Calculated properties

Compound  Space group  Method  4d-projected local density of states at the Fermi level per eV per zirconium atom  4d-projected local density of states at the Fermi level per eV per molybdenum atom
Zr$_2$Mo  Cmcm, No. 63  r2SCAN  0.80  1.03